Computed values

r2SCAN run on CuScS2 [C2/m] finished: electronic permittivity by r2SCAN = 9.06
r2SCAN run on LaTiSbO6 [P2/m] finished: electronic permittivity by r2SCAN = 4.15